{"formula": "C10H6Br4Cl2HgN2", "sg": "P-4b2", "xc": "r²SCAN+rVV10", "nearest neighbours (C–H) [Å]": 1.08, "nearest neighbours (C–N) [Å]": 1.33, "nearest neighbours (C–C) [Å]": 1.39, "nearest neighbours (C–Br) [Å]": 1.89, "nearest neighbours (Hg–N) [Å]": 2.38, "nearest neighbours (H–Cl) [Å]": 2.63}
{"formula": "Cd1 Cu3 F12 K4", "sg": "Im-3m", "xc": "r²SCAN+U", "nearest neighbours (Cu–F) [Å]": 1.92, "nearest neighbours (Cd–F) [Å]": 2.19, "nearest neighbours (K–F) [Å]": 2.91}
{"formula": "Cr1 Fe1 Mg1 O4", "sg": "P4122", "xc": "r²SCAN+U", "nearest neighbours (Fe–O) [Å]": 1.90, "nearest neighbours (Cr–O) [Å]": 1.97, "nearest neighbours (Mg–O) [Å]": 2.05}
{"formula": "TlCuHg2F8", "sg": "P-1", "xc": "r²SCAN+U", "nearest neighbours (Cu–F) [Å]": 1.90, "nearest neighbours (Hg–F) [Å]": 2.26, "nearest neighbours (Tl–F) [Å]": 2.31}
{"formula": "Cd1 Mg1 S1 Se1", "sg": "P3m1", "xc": "r²SCAN+rVV10", "nearest neighbours (Mg–S) [Å]": 2.44, "nearest neighbours (Cd–S) [Å]": 2.55, "nearest neighbours (Mg–Se) [Å]": 2.55}
{"formula": "Br5 Pu1 Tl1", "sg": "C2/c", "xc": "r²SCAN+U", "nearest neighbours (Pu–Br) [Å]": 2.70, "nearest neighbours (Tl–Br) [Å]": 3.31}
{"formula": "Ga1 La1 Sc2", "sg": "P4/mmm", "xc": "DFT-r2SCAN", "nearest neighbours (Sc–Ga) [Å]": 2.92, "nearest neighbours (La–La) [Å]": 3.40}
{"formula": "C4H3KN2O4", "sg": "C2/c", "xc": "r²SCAN+rVV10", "nearest neighbours (C–H) [Å]": 1.09, "nearest neighbours (C–O) [Å]": 1.22, "nearest neighbours (O–N) [Å]": 1.26, "nearest neighbours (N–N) [Å]": 1.30, "nearest neighbours (C–N) [Å]": 1.39, "nearest neighbours (K–O) [Å]": 2.67}
{"formula": "Al4 Ca1 Pd8", "sg": "I4/mmm", "xc": "DFT-r2SCAN", "nearest neighbours (Pd–Al) [Å]": 2.57, "nearest neighbours (Ca–Pd) [Å]": 2.96}
{"formula": "Au1 In1 Sn1", "sg": "P-1", "xc": "DFT-r2SCAN", "nearest neighbours (Au–Sn) [Å]": 2.80, "nearest neighbours (Au–In) [Å]": 2.86}
{"formula": "CeCm5N6", "sg": "C2/m", "xc": "DFT-r2SCAN", "nearest neighbours (Ce–N) [Å]": 2.47, "nearest neighbours (Cm–N) [Å]": 2.51}
{"formula": "Au2 Bi1 La5", "sg": "I4/mcm", "xc": "DFT-r2SCAN", "nearest neighbours (La–Au) [Å]": 3.18, "nearest neighbours (La–Bi) [Å]": 3.47}
{"formula": "Cu3 In2 O16 P4", "sg": "P21/c", "xc": "DFT-r2SCAN", "nearest neighbours (P–O) [Å]": 1.51, "nearest neighbours (Cu–O) [Å]": 1.87, "nearest neighbours (In–O) [Å]": 2.08}
{"formula": "Ga1 Ge1 Pd4 Zn2", "sg": "P4/mmm", "xc": "DFT-r2SCAN", "nearest neighbours (Pd–Ga) [Å]": 2.65, "nearest neighbours (Pd–Ge) [Å]": 2.65, "nearest neighbours (Pd–Zn) [Å]": 2.65}
{"formula": "C12H20Cl2PdS2", "sg": "P-1", "xc": "r²SCAN+rVV10", "nearest neighbours (C–H) [Å]": 1.08, "nearest neighbours (C–S) [Å]": 1.84, "nearest neighbours (Pd–S) [Å]": 2.30, "nearest neighbours (Pd–Cl) [Å]": 2.32}
{"formula": "As1 Bi3 Ca6", "sg": "P21/c", "xc": "r²SCAN+rVV10", "nearest neighbours (Ca–As) [Å]": 2.86, "nearest neighbours (Ca–Bi) [Å]": 3.08}
{"formula": "Ga1 Nb1 O6 Sr2", "sg": "Fm-3m", "xc": "DFT-r2SCAN", "nearest neighbours (Ga–O) [Å]": 1.97, "nearest neighbours (Nb–O) [Å]": 1.98, "nearest neighbours (Sr–O) [Å]": 2.79}
{"formula": "Al1 H6 Mg1 Na1", "sg": "P42nm", "xc": "DFT-r2SCAN", "nearest neighbours (Al–H) [Å]": 1.74, "nearest neighbours (Mg–H) [Å]": 1.94, "nearest neighbours (Na–H) [Å]": 2.08}
{"formula": "In3 Ti4", "sg": "P63/m", "xc": "DFT-r2SCAN", "nearest neighbours (Ti–In) [Å]": 2.82}
{"formula": "Ir1 Pd2 Sb6", "sg": "P-31m", "xc": "DFT-r2SCAN", "nearest neighbours (Pd–Sb) [Å]": 2.66, "nearest neighbours (Ir–Sb) [Å]": 2.67}
{"formula": "As2 La1 Pd2", "sg": "P4/nmm", "xc": "DFT-r2SCAN", "nearest neighbours (Pd–As) [Å]": 2.48, "nearest neighbours (La–As) [Å]": 3.33}
{"formula": "Al2 La1 Ni1 Pt1", "sg": "P4/nmm", "xc": "DFT-r2SCAN", "nearest neighbours (Ni–Al) [Å]": 2.42, "nearest neighbours (Pt–Al) [Å]": 2.53, "nearest neighbours (La–Ni) [Å]": 3.19}
{"formula": "La3 Mg1 O1", "sg": "Pmmm", "xc": "r²SCAN+rVV10", "nearest neighbours (La–O) [Å]": 2.51, "nearest neighbours (La–Mg) [Å]": 3.61}
{"formula": "As3 Ni4 Pt1 Y2", "sg": "P-4m2", "xc": "DFT-r2SCAN", "nearest neighbours (Ni–As) [Å]": 2.26, "nearest neighbours (Ni–Pt) [Å]": 2.44, "nearest neighbours (Y–Ni) [Å]": 3.04}
{"formula": "F5 K2 Rb1 V1", "sg": "Immm", "xc": "r²SCAN+U", "nearest neighbours (V–F) [Å]": 2.05, "nearest neighbours (K–F) [Å]": 2.59, "nearest neighbours (Rb–F) [Å]": 3.04}
{"formula": "Ag5 Zn3", "sg": "Cmmm", "xc": "DFT-r2SCAN", "nearest neighbours (Ag–Zn) [Å]": 2.68, "nearest neighbours (Ag–Ag) [Å]": 2.80}
{"formula": "C1 P2 Ti6", "sg": "P-62m", "xc": "DFT-r2SCAN", "nearest neighbours (Ti–C) [Å]": 2.27, "nearest neighbours (Ti–P) [Å]": 2.53}
{"formula": "Br7 Fr1 Ti2", "sg": "P21/m", "xc": "r²SCAN+U+rVV10", "nearest neighbours (Ti–Br) [Å]": 2.43, "nearest neighbours (Fr–Br) [Å]": 3.77}
{"formula": "Ir4SnSi3", "sg": "Pm", "xc": "DFT-r2SCAN", "nearest neighbours (Ir–Si) [Å]": 2.37, "nearest neighbours (Ir–Sn) [Å]": 2.61}
{"formula": "Co2 Ge1 Ni8", "sg": "C2/m", "xc": "DFT-r2SCAN", "nearest neighbours (Co–Ni) [Å]": 2.43, "nearest neighbours (Ni–Ni) [Å]": 2.44, "nearest neighbours (Ni–Ge) [Å]": 2.47}
{"formula": "Al3 Fe4 Ti1", "sg": "P4/mmm", "xc": "DFT-r2SCAN", "nearest neighbours (Fe–Al) [Å]": 2.47, "nearest neighbours (Ti–Fe) [Å]": 2.55}
{"formula": "Al1 As1 Ca1", "sg": "Cmcm", "xc": "DFT-r2SCAN", "nearest neighbours (Al–As) [Å]": 2.57, "nearest neighbours (Ca–As) [Å]": 3.01}